When Fe2SeS (space group P4mm) is calculated with DFT-HSE06, the calculated VBM–CBM gap is 1.98 eV.